Calculated properties

A (001)-oriented surface of MgPtO3 (space group P2_1/c) was studied in DFT-r2SCAN, where its surface energy per unit area equals 1.6 J/m2. Within DFT-r2SCAN, the (01-12) surface of Ba3Ir2O9 (space group R-3c) is found to have a surface energy per unit area of 0.5 J/m2. The (101) surface of Tl2GaGe2Si2BO12 (space group I41) was studied in DFT-r2SCAN (remark: may be polar), where its surface energy per unit area equals 1.0 J/m2. Within DFT-r2SCAN, the (20-21) surface of TaC (space group P63/mmc) is found to have a surface energy per unit area of 2.5 J/m2. Experimentally, TaC (phase not stated) has a mean surface energy of 1.29 J/m² (1373 K). A (100)-oriented surface of BaSr8La3O12 (space group P4/mmm) was studied in DFT-r2SCAN, where its surface energy per unit area equals 0.5 J/m2. Within r2SCAN+rVV10, the (11-26) surface of K4Sn2Sb2BrCl (space group R3m) (remark: may be polar) is found to have a surface energy per unit area of 0.5 J/m2. Within DFT-r2SCAN, a (121)-oriented surface of Bi2Ti2O7 (space group Ima2) is found to have a surface energy per unit area of 0.7 J/m2. A (100)-oriented surface of Y2(CN2)3 (space group C2/m) was studied in DFT-r2SCAN, where its surface energy per unit area equals 0.5 J/m2.